Simulation summary

non-crystalline hafnium zirconium oxide (Hf0.65Zr0.35O2) by r²SCAN (remark: a learned potential made the glass) → static dielectric constant 20.5
non-crystalline Se0.39S0.31Ge0.23P0.07 by r²SCAN (remark: a learned potential made the glass) → static dielectric constant 7.10
non-crystalline hafnium aluminum yttrium silicon oxynitride (Hf0.4Al0.29Y0.17Si0.14O0.941N0.553) by r²SCAN+rVV10 (remark: a learned potential made the glass) → density 6.370 g/cm³, Young's modulus 141 GPa, mean coordination of the cations 5.15, mean bond length 2.050 Å, formation energy -2.72 eV/atom
non-crystalline silicon calcium oxynitride (Si0.57Ca0.43O1.283N0.192) by r²SCAN with HSE06's shift (remark: a learned potential made the glass) → calculated Tauc gap 5.69 eV, refractive index at 633 nm 1.681